DFT results

monoclinic AgSe₂O₅ [No. 15] by r²SCAN+rVV10 => formation energy relative to the convex hull 6 meV atom⁻¹, energy of cohesion 3.52 eV/atom, mass density 4.82 g/cc
monoclinic SrCu(SeO₃)₂ [No. 15] by r2SCAN => wavenumber shift per unit pressure of the highest-lying mode 3.1 cm-1/GPa, −∂ln ν/∂ln V for the topmost phonon mode 0.17, smallest Gruneisen parameter of phonon modes at 50 cm-1 and above 0.15, B 45 GPa